Calculated properties

compound & symmetry & functional & result \\
\hline
orthorhombic Sr$_{3}$Mg$_{4}$Au$_{4}$ intermetallic & No. 71 & r²SCAN & Drude plasma frequency 3.46 eV; rms Fermi velocity ⟨v_F²⟩^(1/2) 5.12 ×10⁵ m/s; ρ·λ 23.1 ×10⁻¹⁶ Ω m²; lowest free-carrier plasma energy 3.03 eV; plasma frequency along the direction where it is highest 4.16 eV; ρλ product along the best axis 16.9 ×10⁻¹⁶ Ω m² \\
DyPd2Ge2 & I4/mmm & r²SCAN & reflectivity (450 nm) 39 %; reflectivity (550 nm) 44 %; reflectivity (633 nm) 56 %; reflectivity (650 nm) 56 % \\
cubic LuNi$_{4}$Sn intermetallic & No. 216 & r²SCAN & average atomic basin volume of lutetium from Bader analysis 13.0 Å³; average atomic basin volume of nickel from Bader analysis 12.9 Å³; average atomic basin volume of tin from Bader analysis 18.6 Å³ \\
calcite-type AlBO3 & R-3c & HSE & computed lowest direct bandgap 8.06 eV; computed E$_{g}$ (with SOC) 7.93 eV \\